DFT results

Formula  Symmetry  System  Theory  Remark  Substitution energy [eV]
La6Rh4Pd intermetallic  I-42m, tetragonal  Zn_Pd, 1 of 4 replaced  DFT (r2SCAN)  doubtful: the cells may differ in a second way, such as a distortion that only some of them made, so their differences needn't come from the stated change  0.85
GeSi11  P31m, trigonal  Sb_Si (site 5 of 5), 1 of 66 replaced  DFT (PBEsol)  -  0.85
ZnN2F2  C2/m, monoclinic  C_N, 1 of 14 replaced  PET-OMat-S+D3(BJ) (machine-learned potential)  -  3.30
ordered MoVS0.5Te3.5  P3m1, trigonal  Fe_V (6-fold site), 1 of 6 replaced  r2SCAN+rVV10  doubtful: it includes the strain energy of another functional's geometry  1.69
zirconium iron nitride (Zr3FeN)  Cmcm, orthorhombic  Co_Fe, 1 of 6 replaced  DFT (r2SCAN)  doubtful: the cells may be in different spin or electronic states, so their differences needn't come from the stated change  -1.39
calcium tin bromide (CaSn2Br6)  C2/m, monoclinic  Ag_Sn, 1 of 6 replaced  hybrid DFT (HSE06)  doubtful: it includes the strain energy of another functional's geometry  1.78
CaZn11 intermetallic  I41/amd, tetragonal  Ag_Zn (site 1 of 3), 1 of 22 replaced  PET-OMat-S (machine-learned potential)  -  -0.20
hafnium arsenide (HfAs)  R3m, rhombohedral  Ta_Hf (site 2 of 2), 1 of 14 replaced  rev-vdW-DF2  doubtful: it includes the strain energy of another functional's geometry  1.65
SrMgInAl2 intermetallic  Imm2, orthorhombic  Ba_Sr, 1 of 9 replaced  SG4  doubtful: it includes the strain energy of another functional's geometry  -0.09
beta-zinc diphosphide  -  Pb_Zn (site 1 of 2), 1 of 16 replaced  SevenNet-0 (machine-learned potential)  -  1.56
Mg2ScPd intermetallic  Cmcm, orthorhombic  Ti_Sc, 1 of 6 replaced  LAK  doubtful: it includes the strain energy of another functional's geometry  1.24
A15 Mo3Sn  -  Zr_Mo, 1 of 24 replaced  r2SCAN+SOC  -  -0.77
Ti4AuZnC2  P-6m2  Sn substituting for Zn, 1 in 4  hybrid DFT (HSE06)  -  -1.38
zirconium titanium tin selenide (Zr2TiSn2Se10)  P3m1, trigonal  Al_Sn (site 1 of 2), 1 of 6 replaced  HSE06+D3(BJ)  doubtful: it includes the strain energy of another functional's geometry  -0.45
Sr2SnO4 (distrontium stannate)  Cmce, orthorhombic  Ga_Sn, 1 of 4 replaced  DFT (PBEsol)  -  1.48
ordered In0.25Ga0.25Al0.5N  P-42c, tetragonal  Ge_In, 1 of 4 replaced  DFT (PBEsol)  -  0.87